Calculated properties

r²SCAN+SOC predicts that Pd₈TeS in P-4 has an E_form of -0.2 eV/atom.
DFT (LDA) gives ZrSnTe₄ in P3m1 an electronic DOS in a window of about ±0.2 eV centered on the Fermi energy of 0.418 states/eV per atom.
mBJ predicts that Mg₃CdO₄ in C2/m has a directional harmonic mean hole mass ⟨1/mh*⟩⁻¹ of 1.411 m₀.
DFT-r2SCAN predicts that La₃CoSn in Pm-3m has an electronic DOS in a window of about ±0.2 eV centered on the Fermi energy of 0.670 states/eV per atom.
DFT (LDA) predicts that YScRhNi in F-43m has an E_form of -0.6 eV/atom.
DFT-r2SCAN gives Cd2GaPN4 in Pmn21 an average electron effective mass of 0.24 m₀.
DFT-HSE06 predicts that Sr₄Cd₄SiGe₃ in I4mm has a calculated electronic band gap of 0.0 eV.
DFT-HSE06 gives beta-brass (ZnCu) an electronic DOS in a window of about ±0.4 eV centered on the Fermi energy of 0.235 states/eV per atom and a largest normal-mode wavenumber at the simulation cell's Brillouin-zone center of 215.2 cm⁻¹.
DFT-PBEsol gives InGaAl₂Sb₄ in P-4m2 a transverse acoustic velocity vT in polycrystalline form of 2.333 km/s and a Debye temperature from elastic wave velocities of 248.3 K.
DFT-HSE06 gives CrGa₂S₄ in P-3m1 ((0001) biaxial strain, ε = +0.75%) a calculated electronic band gap of 0.0 eV.
r²SCAN-L predicts that Pb2SnS2Te in P-3m1 (at 4 GPa) has a calculated direct gap Eg,dir of 0.233 eV.
DFT (LDA) predicts that Hg₂GeSiAs₄ in I-42m (remark: without LO-TO splitting) has a highest optical phonon frequency at Γ of 364 cm⁻¹.
DFT-HSE06 predicts that MgCd2Hg2Te5 in R3m (+1% biaxial strain in the (0001) plane) has a calculated electronic band gap of 0.8 eV.
PET-OMat-S (machine-learned potential) predicts that ScInY2N4 in C2/m has a cell volume per atom of 13 Å3/atom.
DFT-r2SCAN gives ScSbO₃ in C2/m an average Sb-site bond length (6 nearest neighbors) of 2.399 Å.
DFT (LDA) predicts that MgCd₃S₃Se in P3m1 (at a pressure of 3 GPa) has a cell volume per atom of 23 Å3/atom.
DFT-r2SCAN gives Pt4AgTiCu4 in Pmmm (-4.5% biaxial strain in the (100) plane) an a of 3.030 Å, a lattice parameter b of 3.407 Å, a cell length c of 13.28 Å, a theoretical density of 14.41 g/cm^3, a mean nearest-neighbor separation of 2.597 Å and a minimum distance from Pt to its nearest neighbors of 2.605 Å.
DFT-r2SCAN gives CaAl2P2 in R-3m a theoretical density of 2.425 g/cm^3, a mean nearest-neighbor separation of 2.528 Å, an a of 3.841 Å, a cell length c of 25.09 Å and an average P-site bond length (3 nearest neighbors) of 2.429 Å.
optPBE-vdW gives LuOsSi₃ in I4mm (remark: without LO-TO splitting) a highest optical phonon frequency at Γ of 422 cm⁻¹.
DFT-PBEsol gives IrCuZn4 in P4/mmm an electronic DOS in a window of about ±0.2 eV centered on the Fermi energy of 0.319 states/eV per atom, an isotropically averaged Drude plasma energy of 6.082 eV, an in-plane Drude plasma frequency of 6.085 eV, an intraband plasma frequency ωp (E ∥ c) of 6.077 eV, an orientation-averaged ρλ product of 11.83 10⁻¹⁶ Ω m² and an ab-plane ρ × λ of 11.82 10⁻¹⁶ Ω m².
PET-OMAD-S (machine-learned potential) predicts that SnGeO₄ in Cmmm has a cell volume per atom of 11 Å3/atom.
r²SCAN+rVV10 gives HfSnS₄ in C2/c a directional harmonic mean hole mass ⟨1/mh*⟩⁻¹ of 0.791 m₀.
DFT-PBEsol predicts that CsLiSeO₄ in F-43m has a lowest q = 0 optical phonon frequency ν_opt (minus sign if imaginary) of -76.17 cm⁻¹, an average electronic part of the relative permittivity of 2.447, a static refractive index n(0) averaged over directions of 1.564 and an extraordinary minus ordinary refractive index of 0.000.
DFT-PBEsol predicts that LuInF₄ in C2/c has a lowest q = 0 optical phonon frequency ν_opt (minus sign if imaginary) of 35.50 cm⁻¹.
DFT-r2SCAN predicts that BaCaTe2 in R3m has a lowest q = 0 optical phonon frequency ν_opt (minus sign if imaginary) of 75.59 cm⁻¹, a κl,avg (300 K) of 3.022 W/m-K, a lattice thermal conductivity perpendicular to the c axis at room temperature of 3.005 W/m-K, a lattice thermal conductivity κL along c at room temperature of 3.056 W/m-K and an average κL at room temperature (isotopically pure) of 3.075 W/m-K.
DFT-PBEsol gives Ta₂NbVN₄ in Pmm2 a cell volume per atom of 10 Å3/atom.
DFT-PBEsol gives Sn₂PbSi in P3m1 (at a pressure of 1.5 GPa) a calculated electronic band gap of 0.0 eV.
DFT-PBEsol predicts that Ca₂MoCuN₂ in Pmmm (remark: doubtful: it relaxed to a cell whose proportions differ from the given one's by over 8%) has an E_form of -0.3 eV/atom.
DFT-r2SCAN predicts that AuCu₂VSe₄ in P-42m has an average electron effective mass of 1.54 m₀.
DFT-r2SCAN predicts that ScZr3C in Pm-3m has a Poisson's ratio (Voigt–Reuss–Hill average) of 0.278, a polycrystalline longitudinal sound velocity of 6.098 km/s, a transverse acoustic velocity vT in polycrystalline form of 3.379 km/s and a Debye temperature from elastic wave velocities of 412.8 K.
DFT-PBEsol gives Ga₅PAs₃Sb in R3m (uniaxially strained by +2.25% along [11-20]) a cell length c of 49.29 Å, a theoretical density of 5.125 g/cm^3, a mean nearest-neighbor separation of 2.442 Å, a minimum distance from As to its nearest neighbors of 2.435 Å, a distance from As to its farthest first-shell neighbor of 2.485 Å and an average lateral strain of -0.568 %.
DFT-HSE06 gives MoZn3 in P4/mmm a cell volume per atom of 15 Å3/atom.